First-principles data

Sr2MnMgO2Se2 in Cm / r2SCAN meta-GGA / max. Γ phonon freq. (computed cell) 646.0 cm-1 / largest single-site spin moment (m_max) 3.900 Bohr magnetons
GeSi₃ in P2/m, monoclinic / r2SCAN meta-GGA / max. Γ phonon freq. (computed cell) 503.2 cm-1
zirconium vanadium bromide (ZrVBr₆) in P3̄1m, trigonal, at 1.5 GPa / SevenNet-l3i5+D3(BJ) (machine-learned potential) / max. Γ phonon freq. (computed cell) 280.8 cm-1
zinc-blende CdS in F4̄3m, cubic / DFT (PBEsol) / max. Γ phonon freq. (computed cell) 285.6 cm-1
Cu2Se in Pn-3m / MACE-MPA-0+D3(BJ) (machine-learned potential) / max. Γ phonon freq. (computed cell) 360.2 cm-1
aluminum indium nitride (AlIn₃N₄) in P4̄3m, cubic / DFT (PBEsol) / max. Γ phonon freq. (computed cell) 631.8 cm-1 / alloy formation enthalpy from the F4̄3m parent compounds AlN and InN 32.84 meV/atom
HfIrCoIn intermetallic in Imm2, orthorhombic / PET-OMat-S (machine-learned potential) / max. Γ phonon freq. (computed cell) 186.4 cm-1
ZrMnCo₃Cu intermetallic in R3m, rhombohedral / SevenNet-l3i5 (machine-learned potential) / max. Γ phonon freq. (computed cell) 312.9 cm-1 / alloy formation enthalpy from the F4̄3m parent compounds ZrCo₄Cu and ZrMn₄Cu 3.483 meV/atom
chalcopyrite ZnGeAs₂ / DFT (PBEsol) / max. Γ phonon freq. (computed cell) 268.4 cm-1
magnesium manganese oxide (Mg₃MnO₄) in Pm3̄m, cubic / DFT (PBEsol) / max. Γ phonon freq. (computed cell) 548.5 cm-1 / largest single-site spin moment (m_max) 4.245 Bohr magnetons
tantalum gallium boride (Ta₃Ga₂B₂) in Immm, orthorhombic / r2SCAN meta-GGA (remark: doubtful) / max. Γ phonon freq. (computed cell) 851.7 cm-1
vanadium bromide (VBr₂) in P3̄m1, trigonal / r²SCAN+D3(BJ) / max. Γ phonon freq. (computed cell) 256.1 cm-1 / largest single-site spin moment (m_max) 2.719 Bohr magnetons